First-principles data

According to TASK, interstitial H near the interface of nitrided SiO2 on Si0.75Ge0.25(110) strained to Si (0.5 Å from interface 1 in a-SiO2, bonded to 1 N for q = +1 and to 1 Si for q = -1) (remark: one site in one model; one charge is only metastable; the H stays a proton, with its electrons on the stack's own atoms; the same calculation in HSE06 missed its lab check) has a transition level above valence band of Si0.75Ge0.25 (+1/0) of 1.15 eV.